{"compound": "Y6Pt2C", "space_group": "C2/m", "system": "(101) surface", "method": "DFT (r2SCAN)", "remark": "perhaps lowered by a distortion", "γ_surf [J m⁻²]": 0.98}
{"compound": "rhombohedral Sc3MgAu4 (12-38)", "space_group": "No. 166", "method": "r2SCAN+rVV10", "γ_surf [J m⁻²]": 1.52}
{"compound": "rhombohedral Li2Pr2Cu15 (10-11)", "space_group": "No. 166", "method": "DFT (r2SCAN)", "γ_surf [J m⁻²]": 1.28}
{"compound": "rhombohedral Fe4Zn (11-23)", "space_group": "No. 166", "method": "DFT (r2SCAN)", "γ_surf [J m⁻²]": 2.29}
{"compound": "BaSr3O4", "space_group": "Cmmm", "system": "(010) surface", "method": "DFT (r2SCAN)", "γ_surf [J m⁻²]": 0.53}
{"compound": "BaNiIn2", "space_group": "Cmcm", "system": "(041) surface, no spin", "method": "DFT (r2SCAN)", "γ_surf [J m⁻²]": 0.72}
{"compound": "orthorhombic MgCd3Te4 (001)", "space_group": "No. 38", "method": "r2SCAN+rVV10", "γ_surf [J m⁻²]": 0.46}
{"compound": "cubic GdAl2 (210)", "space_group": "No. 227", "method": "DFT (r2SCAN)", "γ_surf [J m⁻²]": 1.44}
{"compound": "monoclinic Hg2InBi5 (31-1)", "space_group": "No. 8", "method": "r2SCAN+rVV10", "remark": "perhaps lowered by a distortion", "γ_surf [J m⁻²]": 0.44}
{"compound": "orthorhombic HfMoN2 (103)", "space_group": "No. 62", "method": "DFT (r2SCAN)", "γ_surf [J m⁻²]": 2.02}
{"compound": "tetragonal Mn2Pd3 (105)", "space_group": "No. 139", "method": "DFT (r2SCAN)", "γ_surf [J m⁻²]": 1.55}
{"compound": "cinnabar-type HgSe (10-10)", "method": "r2SCAN+rVV10", "γ_surf [J m⁻²]": 0.32}
{"compound": "barite-type BaSeO4 (210)", "method": "r2SCAN+rVV10", "γ_surf [J m⁻²]": 0.51}
{"compound": "orthorhombic YSc4O (021)", "space_group": "No. 63", "method": "DFT (r2SCAN)", "γ_surf [J m⁻²]": 1.14}
{"compound": "monoclinic TmMoO4Cl (110)", "space_group": "No. 12", "method": "DFT (r2SCAN)", "γ_surf [J m⁻²]": 0.49}
{"compound": "orthorhombic SrZnSb2 (401)", "space_group": "No. 62", "method": "r2SCAN+rVV10", "γ_surf [J m⁻²]": 0.59}
{"compound": "cubic Cs2HgTe (331)", "space_group": "No. 225", "method": "r2SCAN+rVV10", "remark": "perhaps lowered by a distortion", "γ_surf [J m⁻²]": 0.27}
{"compound": "rhombohedral LiIrF6 (01-12)", "space_group": "No. 148", "method": "DFT (r2SCAN)", "γ_surf [J m⁻²]": 0.12}
{"compound": "trigonal LiSbTeO6 (0001)", "space_group": "No. 163", "method": "DFT (r2SCAN)", "remark": "may be polar", "γ_surf [J m⁻²]": 0.84}
{"compound": "tetragonal Zr6Sn2O (110)", "space_group": "No. 128", "method": "DFT (PBEsol)", "γ_surf [J m⁻²]": 1.65}
{"compound": "orthorhombic La4O4S3 (101)", "space_group": "No. 38", "method": "r2SCAN+rVV10", "γ_surf [J m⁻²]": 0.91}
{"compound": "tetragonal La4Zn2O (103)", "space_group": "No. 139", "method": "DFT (r2SCAN)", "γ_surf [J m⁻²]": 0.90}
{"compound": "cubic Mg6GeO8 (100)", "space_group": "No. 225", "method": "DFT (r2SCAN)", "γ_surf [J m⁻²]": 1.06}
{"compound": "orthorhombic LiMg3Ga3 (001)", "space_group": "No. 63", "method": "DFT (r2SCAN)", "γ_surf [J m⁻²]": 0.64}
{"compound": "orthorhombic Na2SnS2 (101)", "space_group": "No. 62", "method": "r2SCAN+rVV10", "γ_surf [J m⁻²]": 0.48}
{"compound": "MgCu2-type SrPt2 (311)", "method": "r2SCAN+rVV10", "γ_surf [J m⁻²]": 1.46}
{"compound": "Mg2SiSe4", "space_group": "Pnma", "system": "(100) surface", "method": "r2SCAN+rVV10", "γ_surf [J m⁻²]": 0.45}
{"compound": "B1 ScSb (100)", "method": "DFT (r2SCAN)", "γ_surf [J m⁻²]": 0.59}
{"compound": "AgGe2Te3", "space_group": "Immm", "system": "(101) surface", "method": "r2SCAN+rVV10", "γ_surf [J m⁻²]": 0.46}
{"compound": "beta-Ag2MoO4 (110)", "method": "DFT (r2SCAN)", "γ_surf [J m⁻²]": 0.47}
{"compound": "monoclinic Cu2ScTe3 (10-1)", "space_group": "No. 12", "method": "r2SCAN+rVV10", "γ_surf [J m⁻²]": 0.42}
{"compound": "rhombohedral La3Rh7Pd2 (10-14)", "space_group": "No. 166", "method": "DFT (r2SCAN)", "γ_surf [J m⁻²]": 1.66}